Simulation summary

Task: estimate the r²SCAN result for the (111) surface of Ta6NiOs (Pm-3) (no spin).
Answer: E$_{surf}$ 3.0 J/m²

In experiments on CaMgSiO4 (Pnma), the formation enthalpy is -2251 kJ/mol (monticellite, 298 K).
Task: estimate the r²SCAN result for calcium magnesium orthosilicate olivine.
Answer: E$_{form}$ -3.2 eV atom⁻¹

Task: estimate the r2SCAN+rVV10 result for cubic scandium bismuth arsenide Sc$_{4}$BiAs$_{3}$ (Pm$\bar{3}$m).
Answer: calculated band gap E$_{g}$ 0.0 eV

Task: estimate the r2SCAN+U+rVV10 result for Cs2Ni5Al2O6(AsO4)2 (P-1).
Answer: E$_{form}$ -1.9 eV atom⁻¹

Q: What does r2SCAN+rVV10 give for Hg17Te2 (P-3m1)?
A: The E$_{form}$ is 0.0 eV atom⁻¹.

Task: estimate the HSE06 result for orthorhombic RbCuZrSeS$_{2}$ (Cmcm).
Answer: net magnetic moment μ 0.0 μ_B/atom

Q: What does r2SCAN+rVV10 give for monoclinic CsGa(SeO$_{4}$)$_{2}$ (C2/m)?
A: The atomic volume is 16 Å3/atom.

Task: estimate the HSE06 result for MgZnBe3Se3S2 (Cmc21) (carriers: holes) (remark: or more).
Answer: m$_{h}$* in the heaviest direction (HSE06) 50 m₀

Q: What does r²SCAN give for orthorhombic CaMgO$_{2}$ (calcium magnesium dioxide) (Pmmn)?
A: The ion-clamped dielectric constant (r²SCAN) is 3.37.

Task: estimate the DD-RSH-CAM with spin-orbit coupling result for chalcopyrite MgSnAs2 (I-42d).
Answer: calculated band gap E$_{g}$ 1.4 eV

Q: What does r2SCAN+rVV10 give for monoclinic intermetallic LiRh$_{4}$In$_{5}$ (C2/m)?
A: The ρ$_{calc}$ is 10.06 g/cc, the E$_{compound}$ − E$_{competing}$ phases is 14 meV atom⁻¹, the atomisation energy per atom is 4.32 eV atom⁻¹ and the total DOS at the Fermi energy is 0.28 per eV per atom.

Task: estimate the r²SCAN result for rhombohedral Ti$_{3}$C$_{2}$O$_{2}$ (R$\bar{3}$m).
Answer: elastic shear modulus 49 GPa and tensile modulus 124 GPa

Task: estimate the r²SCAN result for monoclinic calcium gadolinium manganese oxide Ca$_{8}$Gd$_{15}$MnO$_{32}$ (C2/m) (remark: the magnetic order is undecided).
Answer: largest local moment 6.85 Bohr magnetons, μ$_{0M}$ 0.22 T and magnetic energy difference ΔE = E$_{other}$ − E$_{FM}$ (lowest-energy other order) -6 meV per magnetic atom

Task: estimate the r²SCAN result for a (001) slab of tetragonal cesium lanthanum titanium oxide CsLaTi$_{2}$O$_{6}$ (P4/mmm).
Answer: E$_{surf}$ 0.3 J/m²

Q: What does HSE06 give for tetragonal Ho$_{3}$PON$_{4}$ (I4/mcm) (remark: 4f levels left out)?
A: The calculated band gap E$_{g}$ is 2.8 eV.

Q: What does r2SCAN+rVV10 give for tetragonal Cd$_{29}$In$_{2}$Se$_{24}$S$_{8}$ (P$\bar{4}$2m)?
A: The ρ$_{calc}$ is 5.39 g/cc and the atomisation energy per atom is 2.84 eV atom⁻¹.

Q: What does r2SCAN+rVV10 give for orthorhombic GaAsO$_{4}$ (gallium(III) arsenate) (Imma)?
A: The net magnetic moment μ is 0.0 μ_B/atom.

Task: estimate the B3LYP result for triclinic Bi$_{7}$AlSi$_{8}$O$_{28}$ (P1).
Answer: net magnetic moment μ 0.0 μ_B/atom

Q: What does r²SCAN give for cubic zirconium platinum arsenide Zr$_{3}$Pt$_{4}$As$_{4}$ (P$\bar{4}$3m)?
A: The E$_{form}$ is -0.9 eV atom⁻¹.

Task: estimate the r²SCAN result for cubic dysprosium rhodium germanide Dy$_{3}$Rh$_{4}$Ge$_{13}$ (Pm$\bar{3}$n).
Answer: atomic volume 18 Å3/atom

Q: What does r2SCAN+rVV10 give for BaTiN2 (#61)?
A: The atomic volume is 17 Å3/atom.

Task: estimate the r²SCAN result for orthorhombic yttrium bismuth scandium sulfide Y$_{2}$BiScS$_{6}$ (Ibca).
Answer: calculated direct band gap 2.39 eV and calculated E$_{gap}$ with SO coupling 1.97 eV

Task: estimate the r2SCAN+rVV10 result for orthorhombic MgAl$_{2}$GeAs$_{4}$ (Pmn2$_{1}$).
Answer: bulk modulus 69 GPa

Task: estimate the r²SCAN result for triclinic TiTa$_{6}$V$_{12}$WS$_{38}$ (P1).
Answer: bulk modulus 38 GPa

Q: What does r2SCAN+rVV10 give for tetragonal Na$_{2}$Ta$_{3}$Ru$_{8}$In$_{2}$Sn$_{5}$ (P4/mmm)?
A: The net magnetic moment μ is 0.0 μ_B/atom.

Task: estimate the HSE06 result for tetragonal Sr$_{3}$SiO$_{5}$ (strontium oxyorthosilicate) (P4/ncc).
Answer: calculated band gap E$_{g}$ 5.5 eV

Q: What does r²SCAN give for O at an interstitial site in cubic intermetallic Nb$_{3}$Ni (Pm$\bar{3}$n)?
A: The O-induced change in net cell magnetic moment (one atom added) is 0.00 Bohr magnetons.

Q: What does r²SCAN give for PrAl2N3 (#36)?
A: The E$_{form}$ is -1.5 eV atom⁻¹.

Q: What does r2SCAN+rVV10 give for a (310) slab of cubic lead tin telluride PbSn$_{3}$Te$_{4}$ (Pm$\bar{3}$m)?
A: The E$_{surf}$ is 0.4 J/m².

Q: What does HSE06 give for K5(CN2)2(NH2) (Pccn)?
A: The calculated direct band gap is 4.41 eV.

Q: What does r2SCAN+rVV10 give for tetragonal magnesium tin sulfide Mg$_{2}$SnS$_{4}$ (P4$_{1}$22)?
A: The E$_{form}$ is -1.2 eV atom⁻¹.

Experimentally, Ba2BiInS5 (Cmc21) has a density of 5.118 g/cm³ (single crystal, 293 K, X-ray density, single-crystal X-ray diffraction).
Task: estimate the r2SCAN+rVV10 result for orthorhombic barium bismuth indium sulfide Ba$_{2}$BiInS$_{5}$ (Cmc2$_{1}$).
Answer: ρ$_{calc}$ 5.14 g/cc, E$_{compound}$ − E$_{competing}$ phases -21 meV atom⁻¹ and atomisation energy per atom 4.28 eV atom⁻¹